substitutional nitrogen (N_O) near the interface in an amorphous HfO$_{2}$-on-InGa$_{3}$Zn$_{2}$O$_{8}$ stack, both layers amorphous (mixed Hf/Zn coordination (3 Hf, 1 Zn), 1.9 Å inside a-HfO$_{2}$ from interface 1) was studied in DFT (r2SCAN) (remark: one site in one model; one charge is only metastable; includes a wider rearrangement of the stack; the same calculation in HSE06 missed its lab check), where its transition level above valence band of amorphous InGa3Zn2O8 (+1/0) equals 2.00 eV. Within HISS, indium interstitial close to the amorphous Al$_{2}$O$_{3}$/amorphous InGa$_{3}$Zn$_{2}$O$_{8}$ interface (4.9 Å deep in the amorphous Al$_{2}$O$_{3}$ measured from interface #2, number of O bonds 5 for charge +3 e and 2 for charge +1 e) (remark: one site in one model; includes a wider rearrangement of the stack; the defect moves or rebonds away from this site; the same calculation in HSE06 missed its lab check) is found to have a transition level above valence band of amorphous InGa3Zn2O8 (+3/+1) of 3.76 eV.